{"formula": "SnCSi6", "sg": "Pm", "xc": "RPBE", "remark": "doubtful: it includes the strain energy of another functional's geometry", "formation energy referenced to the P21/m phases of SnSi3 and CSi3 [meV atom⁻¹]": -238.2}